First-principles data

Q: What does DFT (r2SCAN) give for Mn at the fcc Cu Σ9 (114)[1-10] symmetric tilt GB (Cu substitutional site, 3.6 Å off the boundary plane, 1 solute/1.08 nm²) (remark: this method missed its lab check)?
A: The E$_{seg}$ relative to a substitutional site in bulk Cu (negative if bound) is -0.05 eV.